LaHS2 (P21/m) by PBEsol (remark: doubtful) => orientationally averaged effective hole mass (harmonic average) 0.714 m_0
Ba5Bi2OTe (P4/mmm) by PBEsol => orientationally averaged effective hole mass (harmonic average) 0.155 m_0, isotropic shear modulus μ (Hill approximation) 18.87 GPa, aggregate Young's modulus Y (VRH) 47.77 GPa, C11 66.31 GPa, C12 20.82 GPa
HgZnSi2P4 (I-4) by r²SCAN+D3(BJ) => orientationally averaged effective hole mass (harmonic average) 0.516 m_0
RbCsAgAu3P2 (Cm) by TM => orientationally averaged effective hole mass (harmonic average) 0.320 m_0, ΔH_mix relative to RbCsAu4P2 (I-4m2) and RbCsAg4P2 (I-4m2) -4.318 meV per atom
CdZn2S3 (I-4m2), +0.75% biaxial strain in the (001) plane by AM05+U => orientationally averaged effective hole mass (harmonic average) 0.385 m_0
GaAl2N2P (P21) by N12 (remark: doubtful) => orientationally averaged effective hole mass (harmonic average) 0.567 m_0
RbCsPtC2 (P3m1) by PBEsol (remark: doubtful) => orientationally averaged effective hole mass (harmonic average) 0.345 m_0
Cd2Ge2AsP3 (C2) by HISS => orientationally averaged effective hole mass (harmonic average) 0.214 m_0, ΔH_mix relative to CdGeP2 (I-42d) and CdGeAs2 (I-42d) 3.567 meV per atom
NaGeAs (R3m) by PBEsol (remark: doubtful: the gap is so narrow that the bands may be inverted) => orientationally averaged effective hole mass (harmonic average) 0.361 m_0
CuAgHgGeS3Te (P1) by r²SCAN+D3(BJ) (remark: doubtful: the gap is so narrow that the bands may be inverted) => orientationally averaged effective hole mass (harmonic average) 0.217 m_0
Pb2Zn3S3Se2 (R3m) by PBEsol => orientationally averaged effective hole mass (harmonic average) 0.498 m_0
SrLaAgSe3 (Cmcm) by PBEsol => orientationally averaged effective hole mass (harmonic average) 0.492 m_0
ordered Si0.5Ge0.5S2 (I41/a) by rVV10 => orientationally averaged effective hole mass (harmonic average) 0.997 m_0, isotropic shear modulus μ (Hill approximation) 18.55 GPa, aggregate Young's modulus Y (VRH) 47.41 GPa, highest zone-center phonon frequency of the computed cell 559.5 cm⁻¹, ΔH_mix relative to GeS2 (P42/nmc) and SiS2 (P42/nmc) -4.322 meV per atom, Poisson's ratio (Voigt–Reuss–Hill average) 0.278
BaCdBiBr (R-3m) by HSE06 (remark: doubtful: the gap is so narrow that the bands may be inverted) => orientationally averaged effective hole mass (harmonic average) 0.214 m_0
CsYIn2Br3Cl3 (P1) by HSE06 (remark: doubtful) => orientationally averaged effective hole mass (harmonic average) 2.191 m_0
YZnPS (R-3m) by rVV10 => orientationally averaged effective hole mass (harmonic average) 0.362 m_0, isotropic shear modulus μ (Hill approximation) 23.14 GPa, aggregate Young's modulus Y (VRH) 59.34 GPa, C11 117.1 GPa, C12 39.75 GPa
CaOF (C2/m) by N12 (remark: doubtful) => orientationally averaged effective hole mass (harmonic average) 8.038 m_0
Li3VSe4 (P-43m) by M11-L => orientationally averaged effective hole mass (harmonic average) 1.833 m_0
Au2N2C2SO (Pm) by optPBE-vdW (remark: doubtful) => orientationally averaged effective hole mass (harmonic average) 2.217 m_0
HfSnPtSe5S (P1) by r²SCAN+rVV10 (remark: doubtful) => orientationally averaged effective hole mass (harmonic average) 0.873 m_0
Mg2RuH6 (Fm-3m) by r2SCAN (remark: doubtful) => orientationally averaged effective hole mass (harmonic average) 6.905 m_0
Pb4ZnSSe4 (R3m) by SCAN+rVV10 => orientationally averaged effective hole mass (harmonic average) 0.629 m_0
As2S2Se (R-3m) by rVV10 (remark: doubtful) => orientationally averaged effective hole mass (harmonic average) 0.438 m_0
KNaZnTe2 (I-4m2) by vdW-DF3-opt1 => orientationally averaged effective hole mass (harmonic average) 0.523 m_0, isotropic shear modulus μ (Hill approximation) 8.25 GPa, aggregate Young's modulus Y (VRH) 22.04 GPa, C11 44.49 GPa, C12 13.39 GPa
Cs2Na2Mg4AsP3 (I4mm) by SCAN+rVV10 => orientationally averaged effective hole mass (harmonic average) 0.694 m_0, ΔH_mix relative to CsNaMg2P2 (P4mm) and CsNaMg2As2 (P4mm) -4.053 meV per atom
Sc2GeO5 (Cmc21) by PBEsol (remark: doubtful) => orientationally averaged effective hole mass (harmonic average) 1.670 m_0
In2SSe2 (R-3m) by rMGGAC (remark: doubtful) => orientationally averaged effective hole mass (harmonic average) 0.406 m_0
ordered BCl1.5I1.5 (Pm) by optB86b-vdW (remark: doubtful) => orientationally averaged effective hole mass (harmonic average) 2.371 m_0
MgCu2SiS2Se2 (C2) by r2SCAN => orientationally averaged effective hole mass (harmonic average) 0.606 m_0
ScInS2 (R-3m) by r2SCAN => orientationally averaged effective hole mass (harmonic average) 0.293 m_0
KAuH2 (R-3m) by PBEsol+D3 => orientationally averaged effective hole mass (harmonic average) 0.672 m_0
Mg2Zn3S2Se3 (R3m) by r²SCAN+rVV10 => orientationally averaged effective hole mass (harmonic average) 0.457 m_0